DFT results

Li<sub>2</sub>CuAsS<sub>4</sub> [I-4]
functional: r2SCAN
atomic volume: 19.6 Å³ per atom

Co<sub>8</sub>(AsPO<sub>7</sub>)(P<sub>2</sub>O<sub>7</sub>)<sub>3</sub> [P1]
functional: r2SCAN+U
magnetic energy difference ΔE = E<sub>other</sub> − E<sub>FM</sub> (lowest-energy other order): -2 meV per magnetic atom

BiFeMoSbO<sub>7</sub> [Cc]
functional: r2SCAN+rVV10
max. atomic moment: 3.80 Bohr magnetons
saturation magnetization: 0.00 T
magnetic energy difference ΔE = E<sub>other</sub> − E<sub>FM</sub> (lowest-energy other order): -53 meV per magnetic atom

FeVO4 [Cmcm]
functional: r2SCAN+U
density: 3.96 g/cm3
decomposition energy ΔE<sub>d</sub> (compound minus competing phases): 4 meV atom⁻¹
observed: FeVO4 (P-1): density = 3650 kg/m³

Sr<sub>2</sub>Hf<sub>7</sub>O<sub>16</sub> [R-3]
functional: HSE06
formation energy: -3.57 eV per atom

Sc<sub>4</sub>MoN<sub>4</sub> [P4mm]
functional: r2SCAN
calculated band gap E<sub>g</sub>: 0.00 eV

BaFe<sub>2</sub>TiO<sub>6</sub> [Cm]
functional: r2SCAN+U
remark: the magnetic order is undecided
max. atomic moment: 3.92 Bohr magnetons
saturation magnetization: 0.36 T
magnetic energy difference ΔE = E<sub>other</sub> − E<sub>FM</sub> (lowest-energy other order): -217 meV per magnetic atom

Y<sub>2</sub>Ga<sub>11</sub>O<sub>4</sub> [R-3m]
functional: r2SCAN
formation energy: -1.23 eV per atom

CuCoScF<sub>7</sub> [P-1]
functional: r2SCAN+U
density: 4.11 g/cm3
decomposition energy ΔE<sub>d</sub> (compound minus competing phases): 40 meV atom⁻¹

Fe<sub>2</sub>NbSb [P3m1]
functional: r2SCAN+rVV10
remark: the magnetic order is undecided
max. atomic moment: 2.90 Bohr magnetons
saturation magnetization: 0.48 T
absolute DOS spin polarization at E<sub>F</sub>: 14 %
magnetic energy difference ΔE = E<sub>other</sub> − E<sub>FM</sub> (lowest-energy other order): 0.0 meV per magnetic atom

CaNb<sub>16</sub>O<sub>40</sub> [I4/mmm]
functional: r2SCAN
remark: the magnetic order is undecided
net magnetic moment μ: 0.02 μB per atom

V<sub>3</sub>Tc<sub>3</sub>MnRu(01-12) surface [R-3m]
functional: r2SCAN
specific surface energy: 3.10 J m-2

Pd6VSe2S6 [R3]
functional: r2SCAN
K<sub>0</sub>: 88 GPa

RhZn<sub>3</sub>Sb<sub>3</sub> [P6<sub>3</sub>/mmc]
functional: r2SCAN+rVV10
density: 7.71 g/cm3
decomposition energy ΔE<sub>d</sub> (compound minus competing phases): 148 meV atom⁻¹
atomisation energy per atom: 2.87 eV per atom
total DOS at the Fermi energy: 0.38 per eV per atom

Na<sub>2</sub>OsF<sub>7</sub> [Fd-3m]
functional: r2SCAN+rVV10
max. atomic moment: 1.40 Bohr magnetons
saturation magnetization: 0.00 T
magnetic energy difference ΔE = E<sub>other</sub> − E<sub>FM</sub> (lowest-energy other order): -7 meV per magnetic atom

Y<sub>2</sub>BeSi<sub>2</sub> [Amm2]
functional: r2SCAN
formation energy: -0.76 eV per atom